Computed values

Compound	System	Functional	Remark	Result
amorphous gallium-zinc oxide (1:2 Ga:Zn)	O atom (bonded to 1 Ga and 2 Zn; 3.66 Å from the defect) at interstitial H (charge -1; as a hydroxyl; nearest metals Zn at 2.3 Å, Zn at 2.4 Å, Ga at 2.6 Å, Ga at 2.6 Å and Ga at 2.9 Å)	DFT-r2SCAN	such values missed their lab check; a learned potential made the glass; metals trap two of the electrons, and in HSE06 such forms are almost never as stable as charge +1	¹⁷O quadrupolar coupling constant C_Q 4.81 MHz; quadrupolar asymmetry parameter η<sub>Q</sub> 0.17
pair of neutral He and Na atoms in vacuum	lowest electronic state found, head-on collision, by centre-of-mass energy	scalar-relativistic PBE0	not checked against measurements	minimum interatomic separation R<sub>min</sub> in a collision at 1000 eV 0.1461 Å; minimum interatomic separation R<sub>min</sub> in a collision at 3000 eV 0.0699 Å
the gas-phase dissociative ionization e⁻ + ZnMe(OAc) → ZnMe⁺ + OAc + 2 e⁻	-	r2SCAN-D4//ωB97X-D3(BJ)	not checked against measurements	minimum energy thermochemically required for the reaction at 0 K 11.64 eV
gas-phase reaction Ni(CO)3(PH3) → Ni(CO)2(PH3) + CO	-	a collision-limit estimate on CCSD(T)//PBE0-D3(BJ)	not checked against measurements; the program warned about an electronic state	common logarithm of an upper bound on the high-pressure-limit rate constant in s⁻¹ at 200 °C 4.2; common logarithm of an upper bound on the high-pressure-limit rate constant in s⁻¹ at 300 °C 6.7; common logarithm of an upper bound on the high-pressure-limit rate constant in s⁻¹ at 400 °C 8.4
gas-phase ion-pair formation e⁻ + Ru(CO)4(CNMe) → Ru(CO)4⁺ + CNMe⁻ (as loosely held pieces) + e⁻	CNMe: methyl isocyanide	PBE0-D3(BJ)//ωB97X-D3(BJ)	not checked against measurements	minimum energy thermochemically required for the reaction at 0 K 9.50 eV
hydrolytic cleavage of the Si–Cl bond in SiCl(OH)<sub>2</sub>-Cl in liquid water	3 further explicit waters, in pure water, associative path	ωB97M-V/C-PCM//B3LYP-D4	this method missed its lab check; a structure keeps a stray imaginary mode	free energy of the second transition state (Si–Cl bond breaking and hydrogen transfer) with respect to the isolated reactants at 25 °C 19.2 kJ/mol
wurtzite AlN co-doped with Ca (8.33% of cation sites) and Ta (4.17% of cation sites)	stress-free, one quasi-random Al42Ca4Ta2N48 cell	r2SCAN+rVV10	-	effective coordination of N atoms 3.8; average bond distance of N to its bonded neighbors 1.906 Å
amorphous In-Zn oxide (In:Zn = 1:3)	19 O atoms (those within 4 Å of the defect) at an O vacancy holding one H (charge -1; as H on metal; the missing O was bonded to 1 In and 3 Zn; nearest metals Zn at 1.5 Å, Zn at 2.0 Å, Zn at 2.1 Å, In at 2.1 Å and In at 3.5 Å)	DFT-r2SCAN	not checked against measurements; a learned potential made the glass; it may ionize in a larger cell; metals trap two of the electrons, and in HSE06 such forms are almost never as stable as charge +1; without the cell's charged background, about 0.2 eV higher per unit of positive charge	average defect-induced change in the initial-state O 1s binding energy of the same atoms -0.07 eV